Simulation summary

Within r2SCAN meta-GGA, Nb4BAs3 (P63/mmc) (spin-orbit: if heavy) is found to have an ω_log (r2SCAN, with any SOC correction) of 25.9 meV and an electron–phonon coupling constant times mean square phonon energy (r2SCAN, including any spin–orbit correction) of 202 meV².